DFT results

Compound  System  Functional  Remark  Result
amorphous Ga-Zn oxide (Ga:Zn = 2:1)  O atom (bonded to 1 Ga and 2 Zn; 3.23 Å from the defect) at an O vacancy (charge +2; the missing O was bonded to 3 Ga; nearest metals Ga at 1.7 Å, Ga at 1.9 Å, Ga at 2.5 Å, Ga at 3.3 Å and Zn at 3.3 Å)  DFT (r2SCAN)  such values missed their lab check; a learned potential made the glass; includes a lasting rearrangement of the glass; the sign means little, as η is near 1  C_Q(¹⁷O) -3.20 MHz; asymmetry ηQ of the quadrupole coupling tensor 0.95
amorphous indium gallium zinc oxide with an atomic ratio of In:Ga:Zn = 2:3:1  O atom (bonded to 1 In, 1 Ga and 1 Zn; 3.01 Å from the defect) at an O vacancy (charge 0; the missing O was bonded to 3 In; nearest metals In at 1.4 Å, In at 2.1 Å, In at 2.2 Å, Ga at 3.1 Å and Zn at 3.3 Å)  LAK on r2SCAN geometries  such values missed their lab check; a learned potential made the glass  C_Q(¹⁷O) 2.35 MHz
a-GaZnO (Ga:Zn = 5:1)  O atom (bonded to 3 Ga at 1.80 to 1.91 Å), defect-free, quenched sample 7  DFT (r2SCAN)  such values missed their lab check; a learned potential made the glass  C_Q(¹⁷O) 4.85 MHz; asymmetry ηQ of the quadrupole coupling tensor 0.59
amorphous In-Zn oxide (In:Zn = 5:1)  O atom (neighbours Zn at 1.88 Å (which has 4 O), In at 2.03 Å (5 O), In at 2.08 Å (5 O); 2.62 Å from the defect) at an O vacancy holding one H (charge +1; as H on metal; the missing O was bonded to 3 In; nearest metals In at 2.0 Å, In at 2.3 Å, In at 2.3 Å, Zn at 3.0 Å and In at 3.4 Å)  DFT (r2SCAN)  such values missed their lab check; a learned potential made the glass  C_Q(¹⁷O) 4.16 MHz; asymmetry ηQ of the quadrupole coupling tensor 0.54
a-InGaO (In:Ga = 1:2)  O atom (bonded to 2 In and 2 Ga; 2.49 Å from the defect) at interstitial H (charge +1; as a hydroxyl; nearest metals Ga at 2.3 Å, In at 2.6 Å, In at 2.6 Å, Ga at 2.7 Å and Ga at 2.7 Å)  LAK on r2SCAN geometries  such values missed their lab check; a learned potential made the glass  C_Q(¹⁷O) 1.00 MHz
amorphous In-Ga oxide (In:Ga = 1:5)  O atom (bonded to 1 In and 2 Ga; 3.10 Å from the defect) at interstitial H (charge +1; as a hydroxyl; nearest metals Ga at 2.4 Å, In at 2.6 Å, Ga at 2.7 Å, Ga at 2.9 Å and Ga at 3.0 Å)  LAK on r2SCAN geometries  such values missed their lab check; a learned potential made the glass  C_Q(¹⁷O) 5.44 MHz
amorphous indium gallium zinc oxide with an atomic ratio of In:Ga:Zn = 2:1:2  O atom (bonded to 2 In and 2 Ga at 1.98 to 2.33 Å), defect-free, quenched sample 6  DFT (r2SCAN)  such values missed their lab check; a learned potential made the glass  C_Q(¹⁷O) 1.81 MHz; asymmetry ηQ of the quadrupole coupling tensor 0.27
a-InZnO (In:Zn = 2:1)  O atom (bonded to 4 In at 2.13 to 2.42 Å), defect-free, quenched sample 8  DFT (r2SCAN)  such values missed their lab check; a learned potential made the glass  C_Q(¹⁷O) 1.89 MHz; asymmetry ηQ of the quadrupole coupling tensor 0.39